At the r²SCAN level, a neutral O vacancy in SnB2TiO6 (R-3) (40-atom cell) shows a mean outward displacement of first-shell atoms from the defect site of -0.191 Å and a greatest distance moved by any host atom of 0.487 Å.
According to r²SCAN, neutral antisite Fe on the Hf sublattice in HfFe₂Al (P4/mmm) (32-atom cell) has a mean outward displacement of first-shell atoms from the defect site of -0.113 Å and a greatest distance moved by any host atom of 0.114 Å.
At the r²SCAN level, neutral antisite Ta on the W sublattice (site 3 of 3) in ordered TaW₁.₅Mo₀.₅N₃ (Cm) (36-atom cell) shows a mean outward displacement of first-shell atoms from the defect site of 0.003 Å and a greatest distance moved by any host atom of 0.023 Å.
According to r²SCAN, a neutral Ga vacancy (site 2 of 2) in ordered Mg₂.₅Zn₀.₅Ga₂ (P4/mmm) (40-atom cell) has a mean outward displacement of first-shell atoms from the defect site of -0.103 Å and a greatest distance moved by any host atom of 0.173 Å.
According to r²SCAN, a neutral Sn vacancy (next to 3 Ge and 1 Sn) in Sn₃Ge₇Si₂ (C2) (36-atom cell) has a mean outward displacement of first-shell atoms from the defect site of -0.352 Å and a greatest distance moved by any host atom of 0.737 Å.
According to r²SCAN, a neutral K vacancy (next to 2 Cs, 4 Cu, 5 K and 4 P) in CsK3Cu2P2 (Pm) (32-atom cell) has a mean outward displacement of first-shell atoms from the defect site of -0.231 Å and a greatest distance moved by any host atom of 2.775 Å.
According to r²SCAN, a neutral Hg vacancy (site 1 of 2) in Hg₂ZnSe₃ (P3m1) (24-atom cell) has a mean outward displacement of first-shell atoms from the defect site of -0.229 Å and a greatest distance moved by any host atom of 0.268 Å.
At the r2SCAN+D3(BJ) level, a neutral S vacancy (site 5 of 10) in TaMo₄S₁₀ (Cm) (30-atom cell) shows a mean outward displacement of first-shell atoms from the defect site of 0.046 Å and a greatest distance moved by any host atom of 0.109 Å.
At the r2SCAN+rVV10 level, a neutral Te vacancy in ordered PtSe₁.₅Te₀.₅ (P2/m) (24-atom cell) shows a mean outward displacement of first-shell atoms from the defect site of 0.029 Å and a greatest distance moved by any host atom of 0.076 Å.
At the r²SCAN level, neutral antisite Ru on the Nb sublattice in Nb₂MoRu₉ (P4/mmm) (48-atom cell) shows a mean outward displacement of first-shell atoms from the defect site of -0.065 Å and a greatest distance moved by any host atom of 0.075 Å.
According to PBEsol, a neutral O vacancy (4-fold site) in caesium diuranate (Cs₂U₂O₇) (C2/m) (33-atom cell) has a mean outward displacement of first-shell atoms from the defect site of 0.207 Å and a greatest distance moved by any host atom of 0.409 Å.
At the r²SCAN level, a neutral Ga vacancy in InGaAlP3 (P21) (24-atom cell) shows a mean outward displacement of first-shell atoms from the defect site of -0.088 Å and a greatest distance moved by any host atom of 0.216 Å.
At the r²SCAN level, a neutral Y vacancy (site 1 of 2) in Y₆ZnSe₅ (C2/m) (36-atom cell) shows a mean outward displacement of first-shell atoms from the defect site of 0.009 Å and a greatest distance moved by any host atom of 0.148 Å.
According to r²SCAN, a neutral Nb vacancy (next to 8 Nb) in Ta7Nb9 (Pm-3m) (32-atom cell) has a mean outward displacement of first-shell atoms from the defect site of -0.167 Å and a greatest distance moved by any host atom of 0.167 Å.
At the r²SCAN level, a neutral Ag-on-Pt antisite (next to 5 Ag and 7 Pt) in Pt7Ag5 (P2/m) (24-atom cell) shows a mean outward displacement of first-shell atoms from the defect site of 0.009 Å and a greatest distance moved by any host atom of 0.059 Å.
At the r²SCAN level, neutral antisite La on the Ca sublattice in CaLa₂SbN (P4/mmm) (40-atom cell) shows a mean outward displacement of first-shell atoms from the defect site of 0.179 Å and a greatest distance moved by any host atom of 0.179 Å.
At the r²SCAN level, a neutral As vacancy (site 1 of 3) in ordered In₀.₆Al₀.₄As (C2/m) (30-atom cell) shows a mean outward displacement of first-shell atoms from the defect site of 0.209 Å and a greatest distance moved by any host atom of 0.357 Å.
According to r²SCAN, a neutral Ni vacancy (next to 4 Fe, 4 Ni and 4 Pt) in Fe₃Pt₂Ni₃ (Pmmm) (32-atom cell) has a mean outward displacement of first-shell atoms from the defect site of -0.009 Å and a greatest distance moved by any host atom of 0.049 Å.
At the r²SCAN level, neutral antisite Au on the Hf sublattice in HfAuAl (P-6m2) (36-atom cell) shows a mean outward displacement of first-shell atoms from the defect site of -0.022 Å and a greatest distance moved by any host atom of 0.226 Å.
According to r²SCAN, a neutral Sc vacancy (site 3 of 3) in Sc₅GaN₆ (C2/m) (36-atom cell) has a mean outward displacement of first-shell atoms from the defect site of 0.138 Å and a greatest distance moved by any host atom of 0.220 Å.
According to PBEsol, neutral antisite Cu on the Pt sublattice in PtCuPS₂ (Cmc2₁) (30-atom cell) has a mean outward displacement of first-shell atoms from the defect site of -0.015 Å and a greatest distance moved by any host atom of 0.043 Å.
At the r²SCAN level, a neutral Si vacancy (site 5 of 6) in Si₈CGe₇ (Cm) (32-atom cell) (remark: doubtful: a label or description may not fit the structure that was computed) shows a mean outward displacement of first-shell atoms from the defect site of 0.379 Å.
According to r²SCAN, neutral antisite Sc on the vanadium sublattice in ordered ScVGe₀.₅Si₀.₅ (P4mm) (24-atom cell) (remark: doubtful) has a mean outward displacement of first-shell atoms from the defect site of 0.110 Å and a greatest distance moved by any host atom of 0.138 Å.
At the r²SCAN level, a neutral Zn vacancy (site 1 of 5) in MgZn₅S₃Te₃ (P3m1) (36-atom cell) shows a mean outward displacement of first-shell atoms from the defect site of 0.093 Å and a greatest distance moved by any host atom of 0.230 Å.
According to r²SCAN, a neutral Cu vacancy (next to 2 Cu and 10 Pd) in Pd7Cu3 (C2/m) (30-atom cell) has a mean outward displacement of first-shell atoms from the defect site of -0.015 Å and a greatest distance moved by any host atom of 0.050 Å.
At the r²SCAN level, a neutral Ti vacancy in TiMnIrGe (F-43m) (32-atom cell) shows a mean outward displacement of first-shell atoms from the defect site of -0.038 Å and a greatest distance moved by any host atom of 0.116 Å.
At the r²SCAN level, a neutral La vacancy in La₂Ir₃NiP₄ (P-4m2) (40-atom cell) shows a mean outward displacement of first-shell atoms from the defect site of -0.037 Å and a greatest distance moved by any host atom of 0.336 Å.
According to r²SCAN, neutral antisite Pt on the Al sublattice in PtCu₃Al (R3m) (35-atom cell) has a mean outward displacement of first-shell atoms from the defect site of 0.021 Å and a greatest distance moved by any host atom of 0.083 Å.
At the r2SCAN+D3(BJ) level, a neutral Te vacancy (site 4 of 7) in ordered Hf₀.₂₅Zr₀.₇₅Se₀.₂₅Te₁.₇₅ (Pm) (24-atom cell) shows a mean outward displacement of first-shell atoms from the defect site of 0.045 Å and a greatest distance moved by any host atom of 0.071 Å.
At the r²SCAN level, a neutral Hf vacancy (next to 3 C and 3 N) in HfZrCN (P3m1) (32-atom cell) shows a mean outward displacement of first-shell atoms from the defect site of 0.105 Å and a greatest distance moved by any host atom of 0.120 Å.
According to r²SCAN, a neutral Cu vacancy (site 1 of 3) in Mg₄RhCu₃ (P4/mmm) (32-atom cell) has a mean outward displacement of first-shell atoms from the defect site of -0.044 Å and a greatest distance moved by any host atom of 0.094 Å.
At the r²SCAN level, a neutral Pd vacancy in Sr2PdAg3Sb4 (P-4m2) (40-atom cell) shows a mean outward displacement of first-shell atoms from the defect site of 0.020 Å and a greatest distance moved by any host atom of 0.041 Å.